Simulation summary

| Crystal | System | Theory | Remark | Result |
|---|---|---|---|---|
| tetragonal MoSi₂(112) slab with one atom of its terminating Si plane replaced by Zn | - | RPBE on rescaled rev-vdW-DF2 geometries | the same calculation in rev-vdW-DF2 missed its lab check on pure metals | ΔE_sub (Zn from Zn(s), Si to Si(s)) 0.05 eV; energy of segregation from the corresponding site 4.4 Å deep to this site (negative if favorable) -1.20 eV |
| gaseous POBr3 | name: tribromooxophosphorus | r2SCAN-D4//ωB97X-D3(BJ) | not checked against measurements | IE_v 10.42 eV; adiabatic ionisation energy 10.31 eV; vertical electron affinity 1.10 eV; adiabatic electron affinity (EA_a) 2.46 eV; anion vertical electron detachment energy (VEDE) 3.37 eV |